VCoSi (Pnma), (210) surface, ending in Si over V / r2SCAN meta-GGA / μ$_{loc}$ (topmost V atoms) 1.31 μB